{"compound": "sodium lead cadmium chloride Na2PbCdCl6", "space_group": "R3, rhombohedral", "method": "GGA-PBEsol", "hole mass (harmonic mean over directions) [m_e]": 1.581, "shear modulus (Hill average) [GPa]": 9.35, "Young's modulus (Hill average) [GPa]": 25.21, "elastic constant C11 [GPa]": 39.52, "elastic constant C12 [GPa]": 22.04}
{"compound": "francium aluminum sulfide FrAlS2", "space_group": "C2/c, monoclinic", "method": "HSE", "formation energy [eV per atom]": -1.43}
{"compound": "Ba4NiZn intermetallic", "space_group": "P4/mmm, tetragonal", "method": "optPBE-vdW", "formation energy [eV per atom]": -0.09}
{"compound": "TaNbMo2", "space_group": "P4/mmm", "method": "DFT-LDA", "formation energy [eV per atom]": -0.17}
{"compound": "Sc5Nb2O12", "space_group": "C2/m", "system": "-1% biaxial strain in the (100) plane", "method": "r²SCAN", "lattice constant a [Å]": 11.73, "lattice constant b [Å]": 5.565, "lattice constant c [Å]": 6.967, "density [g/cm³]": 4.603, "mean distance to the nearest neighbour [Å]": 2.040, "shortest distance from Sc to its first shell of neighbours [Å]": 2.042}
{"compound": "TeBr3", "space_group": "Cm", "system": "at 1 GPa", "method": "HSE06+D3", "lowest optical phonon at the zone centre (negative if imaginary) [cm⁻¹]": 30.79}
{"compound": "magnesium cadmium mercury sulfide MgCd3HgS5", "space_group": "R3m, rhombohedral", "method": "GGA-PBEsol", "elastic Debye temperature [K]": 216.9}
{"compound": "Ni2CuAl", "space_group": "P4/mmm", "method": "GGA-PBEsol", "resistivity times mean free path, ρλ (mean over directions) [10⁻¹⁶ Ω m²]": 18.73, "resistivity times mean free path, ρλ (in the basal plane) [10⁻¹⁶ Ω m²]": 24.04, "resistivity times mean free path, ρλ (along c) [10⁻¹⁶ Ω m²]": 12.99, "Poisson's ratio (Hill average)": 0.292, "longitudinal speed of sound in a polycrystal [km/s]": 6.338, "transverse speed of sound in a polycrystal [km/s]": 3.435}
{"compound": "ScAlN2", "space_group": "I41/amd", "system": "-0.75% biaxial strain in the (001) plane", "method": "r²SCAN", "strain normal to the (001) plane [%]": 0.472}
{"compound": "CsLuSeTe", "space_group": "R3m, rhombohedral", "method": "GGA-PBEsol", "elastic Debye temperature [K]": 179.3}
{"compound": "KLiZnS2", "space_group": "I-4m2", "method": "r²SCAN", "calculated band gap [eV]": 3.13}
{"compound": "PbSi3C3Sn", "space_group": "Pm, monoclinic", "system": "on the lattice of GeSi3C3Sn", "method": "HSE", "density of states within about 0.2 eV of the Fermi level [states/eV per atom]": 0.128}
{"compound": "magnesium telluride MgTe", "space_group": "R3m, rhombohedral", "method": "r²SCAN", "elastic constant C33 [GPa]": 63.11, "elastic constant C44 [GPa]": 11.71, "Poisson's ratio (Hill average)": 0.340, "longitudinal speed of sound in a polycrystal [km/s]": 3.868, "transverse speed of sound in a polycrystal [km/s]": 1.904, "elastic Debye temperature [K]": 197.0}
{"compound": "GaIn4P2As3", "space_group": "Imm2, orthorhombic", "system": "+2% biaxial strain in the (001) plane", "method": "SevenNet-l3i5+D3(BJ) (machine-learned potential)", "remark": "without LO-TO splitting", "highest zone-center phonon [cm⁻¹]": 328}
{"compound": "Mo2PtRh intermetallic", "space_group": "Cmmm, orthorhombic", "method": "PET-OMat-S (machine-learned potential)", "shear modulus (Hill average) [GPa]": 138.5, "Young's modulus (Hill average) [GPa]": 353.7, "Poisson's ratio (Hill average)": 0.277, "longitudinal speed of sound in a polycrystal [km/s]": 5.764, "transverse speed of sound in a polycrystal [km/s]": 3.200, "elastic Debye temperature [K]": 429.9}
{"compound": "ScTiCu4GaAl", "space_group": "P4/mmm, tetragonal", "method": "PET-OMAD-S (machine-learned potential)", "volume [Å³ per atom]": 13.7}
{"compound": "hafnium zirconium aluminum carbide Hf2ZrAlC4", "space_group": "Pmmm, orthorhombic", "method": "GGA-PBEsol", "elastic Debye temperature [K]": 549.7}
{"compound": "Zr3TiFe2Al6 intermetallic", "space_group": "R3m, rhombohedral", "method": "PBEsol+DMFT", "calculated band gap [eV]": 0.00}
{"compound": "titanium hafnium tantalum germanide TiHfTaGe6", "space_group": "P2, monoclinic", "system": "at 4.5 GPa", "method": "DFT-LDA", "density of states within about 0.2 eV of the Fermi level [states/eV per atom]": 0.299}
{"compound": "scandium tin oxide Sc2SnO2", "space_group": "I4/mmm, tetragonal", "method": "MACE-MPA-0 (machine-learned potential)", "volume [Å³ per atom]": 17.4}
{"compound": "Ga2At3", "space_group": "I41/amd, tetragonal", "system": "+1.5% biaxial strain in the (110) plane", "method": "DFT-LDA", "energy relative to the unstrained cell [meV/atom]": 1.576, "mean in-plane stress, positive in tension [GPa]": 0.464}
{"compound": "Ge9C", "space_group": "R3m, rhombohedral", "system": "on the lattice of Si9C", "method": "r²SCAN", "lowest optical phonon at the zone centre (negative if imaginary) [cm⁻¹]": 45.19}
{"compound": "beryllium mercury zinc selenide BeHg2Zn2Se5", "space_group": "I-4m2, tetragonal", "system": "+2.4% uniaxial strain along [100]", "method": "GGA-PBEsol", "volume [Å³ per atom]": 23.7}
{"compound": "orthorhombic GeS", "space_group": "Pnma", "method": "DFT-LDA", "remark": "doubtful: it relaxed to a cell whose proportions differ from the given one's by over 8%", "highest zone-centre vibration of the computed cell [cm⁻¹]": 314.4}